Simulation summary

According to r²SCAN on r²SCAN+rVV10 geometries, reacted SiMe3(NHSiMe3) (split into C3H10NSi (on Hf) and C3H9Si (on O)) on bare m-HfO2(001) surface (surface coverage 0.95 nm⁻²) (remark: the surface is metastable, as it has a lower form; other products may be lower) has an adsorbate-induced vacuum level shift relative to the adsorbate-free surface of -0.70 eV.